Compound & Symmetry & System & Functional & Remark & Result \\
\hline
Sn$_{4}$PbSeTe$_{4}$ & I4mm & (100) in-plane biaxial strain of +1% & DFT (LDA) & - & E(ε) − E(0) 1.411 meV atom⁻¹; half-trace of the in-plane stress tensor (compression negative) 0.720 GPa \\
Ni$_{8}$CoFeMn$_{2}$ & Fmmm & - & DFT-r2SCAN & not the ground state & DOS near E$_{F}$ (about ±0.4 eV) 0.815 states/eV per atom; DOS spin polarization near E$_{F}$ -57.18 %; largest normal-mode wavenumber at the simulation cell's Brillouin-zone center 353.1 cm⁻¹; largest single-site spin moment (m$_{max}$) 3.611 Bohr magnetons; excess enthalpy over a mechanical mixture of Pmmm MnCoNi$_{4}$ and Pmmm MnFeNi$_{4}$ -4.034 meV atom⁻¹ \\
KRb2TlCl6 & R-3 & - & PET-OMat-S (machine-learned potential) & - & cell volume per atom 35 Å^3/atom \\
ordered Ta$_{0.5}$Nb$_{0.5}$SbO$_{5}$ & Amm2 & - & DFT-PBEsol & - & electron effective mass 0.98 m_e \\